Computed values

r2SCAN+rVV10 predicts that MnSc2HfSe6 (C2/m) has a maximum local magnetic moment of 4.40 Bohr magnetons, a saturation magnetic polarisation Js of 0.00 T and an energy change from FM to the most stable non-FM ordering of -10 meV per magnetic atom.
r2SCAN+U+rVV10 predicts that monoclinic V3KSi6O17 (Cc) has a maximum local magnetic moment of 1.57 Bohr magnetons, a saturation magnetic polarisation Js of 0.00 T and an energy change from FM to the most stable non-FM ordering of -13 meV per magnetic atom.